Q: What does r²SCAN+rVV10 give for orthorhombic Ba2MgAsP [Cmc21, No. 36] (T = 300 K)?
A: The frequency ω at which the normalized cumulative κL of 100 nm grains reaches 50% is 47 cm⁻¹ and the frequency ω at which the normalized cumulative κL of 100 nm grains reaches 90% is 173 cm⁻¹.

Q: What does r2SCAN meta-GGA give for CoCr2SeS3 [Imm2] (at 300 K)?
A: The frequency ω at which the normalized cumulative κL of 100 nm grains reaches 50% is 79 cm⁻¹ and the frequency ω at which the normalized cumulative κL of 100 nm grains reaches 90% is 163 cm⁻¹.

Q: What does r²SCAN+U give for monoclinic CaNi2O4 [P2/c, No. 13] (T = 600 K)?
A: The frequency ω at which the normalized cumulative κL of 100 nm grains reaches 50% is 84 cm⁻¹ and the frequency ω at which the normalized cumulative κL of 100 nm grains reaches 90% is 256 cm⁻¹.

Task: estimate the r2SCAN meta-GGA result for tetragonal ScIn(AsO4)2 [I-4m2, No. 119] (T = 300 K).
Answer: frequency ω at which the normalized cumulative κL of 100 nm grains reaches 50% 94 cm⁻¹ and frequency ω at which the normalized cumulative κL of 100 nm grains reaches 90% 239 cm⁻¹

Task: estimate the r²SCAN+rVV10 result for rhombohedral ScBr3 [R-3, No. 148] (T = 300 K).
Answer: frequency ω at which the normalized cumulative κL of 100 nm grains reaches 50% 41 cm⁻¹ and frequency ω at which the normalized cumulative κL of 100 nm grains reaches 90% 114 cm⁻¹

Q: What does r²SCAN+U give for rhombohedral TiNb3O6 [R-3, No. 148] (T = 300 K)?
A: The frequency ω at which the normalized cumulative κL of 100 nm grains reaches 50% is 82 cm⁻¹ and the frequency ω at which the normalized cumulative κL of 100 nm grains reaches 90% is 216 cm⁻¹.

Task: estimate the r²SCAN+rVV10 result for monoclinic In2AlAsSe3 [Cm, No. 8] (T = 300 K).
Answer: frequency ω at which the normalized cumulative κL of 100 nm grains reaches 50% 50 cm⁻¹ and frequency ω at which the normalized cumulative κL of 100 nm grains reaches 90% 102 cm⁻¹

Task: estimate the r2SCAN meta-GGA result for orthorhombic Sc2Se3 [Immm, No. 71] (T = 600 K).
Answer: frequency ω at which the normalized cumulative κL of 100 nm grains reaches 50% 80 cm⁻¹ and frequency ω at which the normalized cumulative κL of 100 nm grains reaches 90% 169 cm⁻¹

Q: What does r2SCAN meta-GGA give for monoclinic CaBiO2Cl [P21/m, No. 11] (T = 600 K)?
A: The frequency ω at which the normalized cumulative κL of 100 nm grains reaches 50% is 54 cm⁻¹ and the frequency ω at which the normalized cumulative κL of 100 nm grains reaches 90% is 369 cm⁻¹.

Task: estimate the r2SCAN meta-GGA result for tetragonal Sr2GeO4 [I4/mmm, No. 139] (T = 300 K).
Answer: frequency ω at which the normalized cumulative κL of 100 nm grains reaches 50% 105 cm⁻¹ and frequency ω at which the normalized cumulative κL of 100 nm grains reaches 90% 365 cm⁻¹

Task: estimate the r2SCAN meta-GGA result for orthorhombic SrB4S7 [Pmn21, No. 31] (T = 300 K).
Answer: frequency ω at which the normalized cumulative κL of 100 nm grains reaches 50% 132 cm⁻¹ and frequency ω at which the normalized cumulative κL of 100 nm grains reaches 90% 333 cm⁻¹

Q: What does r²SCAN+rVV10 give for orthorhombic RbKS [Pnma, No. 62] (T = 300 K)?
A: The frequency ω at which the normalized cumulative κL of 100 nm grains reaches 50% is 40 cm⁻¹ and the frequency ω at which the normalized cumulative κL of 100 nm grains reaches 90% is 142 cm⁻¹.

Task: estimate the r²SCAN+rVV10 result for rhombohedral HgInPSe [R3m, No. 160] (T = 300 K).
Answer: frequency ω at which the normalized cumulative κL of 100 nm grains reaches 50% 62 cm⁻¹ and frequency ω at which the normalized cumulative κL of 100 nm grains reaches 90% 103 cm⁻¹

Task: estimate the r2SCAN meta-GGA result for orthorhombic Sr3MnN3 [Cmcm, No. 63] (T = 600 K).
Answer: frequency ω at which the normalized cumulative κL of 100 nm grains reaches 50% 69 cm⁻¹ and frequency ω at which the normalized cumulative κL of 100 nm grains reaches 90% 237 cm⁻¹

Task: estimate the r2SCAN meta-GGA result for CaCoOS [P63mc] (at 600 K).
Answer: frequency ω at which the normalized cumulative κL of 100 nm grains reaches 50% 97 cm⁻¹ and frequency ω at which the normalized cumulative κL of 100 nm grains reaches 90% 213 cm⁻¹

Task: estimate the r2SCAN meta-GGA result for Lu2ZnO4 [C2/m] (at 300 K).
Answer: frequency ω at which the normalized cumulative κL of 100 nm grains reaches 50% 62 cm⁻¹ and frequency ω at which the normalized cumulative κL of 100 nm grains reaches 90% 300 cm⁻¹

Task: estimate the r2SCAN meta-GGA result for monoclinic YSb3O9 [P21/m, No. 11] (T = 600 K).
Answer: frequency ω at which the normalized cumulative κL of 100 nm grains reaches 50% 87 cm⁻¹ and frequency ω at which the normalized cumulative κL of 100 nm grains reaches 90% 223 cm⁻¹

Task: estimate the r²SCAN+rVV10 result for Zn3In2Te6 [R3] (at 300 K).
Answer: frequency ω at which the normalized cumulative κL of 100 nm grains reaches 50% 33 cm⁻¹ and frequency ω at which the normalized cumulative κL of 100 nm grains reaches 90% 62 cm⁻¹

Q: What does r2SCAN meta-GGA give for tetragonal ordered AlAs0.5P0.5 [P-4m2, No. 115] (T = 300 K)?
A: The frequency ω at which the normalized cumulative κL of 100 nm grains reaches 50% is 113 cm⁻¹ and the frequency ω at which the normalized cumulative κL of 100 nm grains reaches 90% is 204 cm⁻¹.

Task: estimate the r2SCAN meta-GGA result for orthorhombic KNd2CuS4 [Cmcm, No. 63] (T = 600 K).
Answer: frequency ω at which the normalized cumulative κL of 100 nm grains reaches 50% 47 cm⁻¹ and frequency ω at which the normalized cumulative κL of 100 nm grains reaches 90% 122 cm⁻¹

Task: estimate the r2SCAN meta-GGA result for monoclinic Li2Ag3PuO6 [C2/m, No. 12] (T = 300 K).
Answer: frequency ω at which the normalized cumulative κL of 100 nm grains reaches 50% 56 cm⁻¹ and frequency ω at which the normalized cumulative κL of 100 nm grains reaches 90% 158 cm⁻¹

Q: What does r2SCAN meta-GGA give for tetragonal Ag2AlBO4 [I-4, No. 82] (T = 300 K)?
A: The frequency ω at which the normalized cumulative κL of 100 nm grains reaches 50% is 88 cm⁻¹ and the frequency ω at which the normalized cumulative κL of 100 nm grains reaches 90% is 392 cm⁻¹.

Task: estimate the r²SCAN+rVV10 result for monoclinic CaSc2Te4 [P2/m, No. 10] (T = 600 K).
Answer: frequency ω at which the normalized cumulative κL of 100 nm grains reaches 50% 57 cm⁻¹ and frequency ω at which the normalized cumulative κL of 100 nm grains reaches 90% 120 cm⁻¹

Task: estimate the r2SCAN meta-GGA result for cubic Mg6HfS8 [Fm-3m, No. 225] (T = 600 K).
Answer: frequency ω at which the normalized cumulative κL of 100 nm grains reaches 50% 105 cm⁻¹ and frequency ω at which the normalized cumulative κL of 100 nm grains reaches 90% 253 cm⁻¹